Calculated properties

When a neutral missing zinc atom (VZn) (next to 3 Zn) in orthorhombic Y2PtZn3 (Pmm2) (24-atom cell, μ_i = μ_i(pure element)) is calculated with r²SCAN+D3(BJ)-ATM, the defect formation enthalpy ΔH_f is 1.63 eV.
When a neutral missing oxygen atom (VO) (site 2 of 3) in orthorhombic K2TaNbO6 (Imm2) (30-atom cell, μ_i = μ_i(pure element)) is calculated with PBEsol, the defect formation enthalpy ΔH_f is 5.71 eV.
We ran PET-MAD-S 1.6 (machine-learned potential) on a neutral rhodium-on-palladium antisite defect (RhPd) in monoclinic Y3RhPd2In2Sn (Cm) (27-atom cell, μ_i = μ_i(pure element)) and found that its defect formation enthalpy ΔH_f is 0.18 eV.
When a neutral missing gallium atom (VGa) in tetragonal MgLaPd2Ga (I-4m2) (25-atom cell, μ_i = μ_i(pure element)) is calculated with r²SCAN, the defect formation enthalpy ΔH_f is 1.54 eV.
We ran rVV10 on a neutral gallium-on-tellurium antisite defect (GaTe) (site 3 of 3) in triclinic SbGaTe3 (P-1) (30-atom cell, μ_i = μ_i(pure element)) and found that its defect formation enthalpy ΔH_f is 0.45 eV.
When a neutral lithium-on-nickel antisite defect (LiNi) in monoclinic Li3SbNi2O6 (C2/m) (36-atom cell, μ_i = μ_i(pure element)) is calculated with PBEsol, the defect formation enthalpy ΔH_f is -2.53 eV.
We ran HSE06 on a neutral missing copper atom (VCu) in rhombohedral Ni2CuAl2 (R3m) (35-atom cell, μ_i = μ_i(pure element)) (remark: doubtful: it includes the strain energy of another functional's geometry) and found that its defect formation enthalpy ΔH_f is 1.28 eV.
We ran mBEEF on a neutral Ba vacancy (site 1 of 2) in Ba3InSb2O9 (P-3m1) (45-atom cell, from the pure elements) (remark: doubtful: it includes the strain energy of another functional's geometry) and found that its defect formation enthalpy ΔH_f is 4.99 eV.
We ran HSE06 on a neutral He interstitial in Sr2AuAg3Al4 (P-4m2) (30-atom cell, from the pure elements) (remark: doubtful: it includes the strain energy of another functional's geometry) and found that its defect formation enthalpy ΔH_f is 1.46 eV.
When a neutral missing gallium atom (VGa) in orthorhombic In9Ga2Sn (Pmmm) (24-atom cell, μ_i = μ_i(pure element)) is calculated with r²SCAN, the defect formation enthalpy ΔH_f is -0.21 eV.
We ran LDA on a neutral calcium-on-magnesium antisite defect (CaMg) (14-fold site) in monoclinic CaMg8Al4 (C2/m) (26-atom cell, μ_i = μ_i(pure element)) (remark: doubtful: it includes the strain energy of another functional's geometry) and found that its defect formation enthalpy ΔH_f is -0.28 eV.
We ran HSE06 on a neutral In vacancy (site 2 of 3) in Cu2In3Ga (P-4m2) (24-atom cell, from the pure elements) (remark: doubtful: it includes the strain energy of another functional's geometry) and found that its defect formation enthalpy ΔH_f is 1.10 eV.
We ran PET-OMat-S (machine-learned potential) on a neutral native tellurium interstitial (Te_i) in monoclinic La2YIn3Te6 (C2/m) (36-atom cell, μ_i = μ_i(pure element)) and found that its defect formation enthalpy ΔH_f is 1.00 eV.
When a neutral missing fluorine atom (Va_F) in tetragonal VOF (P4_12_12) (24-atom cell, μ_i = μ_i(pure element)) is calculated with r²SCAN, the defect formation enthalpy ΔH_f is 5.99 eV.
We ran HSE06 on neutral helium at an interstitial site (He_i) in monoclinic CaPdAs2 (P2_1/m) (32-atom cell, μ_i = μ_i(pure element)) (remark: doubtful: it includes the strain energy of another functional's geometry) and found that its defect formation enthalpy ΔH_f is 1.21 eV.
When a neutral missing titanium atom (VTi) (13-fold site) in tetragonal Ti4CoPd (P4/mmm) (24-atom cell, μ_i = μ_i(pure element)) is calculated with r²SCAN+rVV10, the defect formation enthalpy ΔH_f is 3.41 eV.
We ran PBEsol on a neutral missing magnesium atom (VMg) (site 2 of 5) in hexagonal Mg15Si (P-6m2) (48-atom cell, Si-rich growth conditions) and found that its defect formation enthalpy ΔH_f is 0.81 eV.
When a neutral missing oxygen atom (VO) (5-fold site) in cubic Mg6GaO8 (Fm-3m) (30-atom cell, μ_i = μ_i(pure element)) is calculated with LDA (remark: doubtful: it includes the strain energy of another functional's geometry), the defect formation enthalpy ΔH_f is 1.10 eV.
We ran HSE06 on a neutral rhodium-on-antimony antisite defect (RhSb) in tetragonal Nb2Rh2InSb (I-42d) (24-atom cell, μ_i = μ_i(pure element)) (remark: doubtful: it includes the strain energy of another functional's geometry) and found that its defect formation enthalpy ΔH_f is 4.26 eV.
We ran r²SCAN+SOC on a neutral missing barium atom (VBa) in cubic Ba2ScSnO6 (Fm-3m) (30-atom cell, μ_i = μ_i(pure element)) (remark: doubtful: it includes the strain energy of another functional's geometry) and found that its defect formation enthalpy ΔH_f is 10.47 eV.
We ran SevenNet-l3i5 (machine-learned potential) on a neutral hafnium-on-iridium antisite defect (HfIr) in hexagonal HfIr3B4 (P6_3/m) (32-atom cell, μ_i = μ_i(pure element)) and found that its defect formation enthalpy ΔH_f is -0.43 eV.
We ran PET-MAD-S 1.6 (machine-learned potential) on a neutral missing strontium atom (VSr) in orthorhombic SrPd4Si (Pmma) (24-atom cell, μ_i = μ_i(pure element)) and found that its defect formation enthalpy ΔH_f is 3.61 eV.
When a neutral missing oxygen atom (VO) (site 2 of 4) in monoclinic TiRu3O8 (P2/m) (48-atom cell, μ_i = μ_i(pure element)) is calculated with PBEsol, the defect formation enthalpy ΔH_f is 3.21 eV.
We ran r²SCAN+rVV10 on a neutral missing magnesium atom (VMg) (next to 4 Ca and 8 Mg) in monoclinic CaMg5La2 (C2/m) (32-atom cell, μ_i = μ_i(pure element)) (remark: doubtful: it includes the strain energy of another functional's geometry) and found that its defect formation enthalpy ΔH_f is 1.67 eV.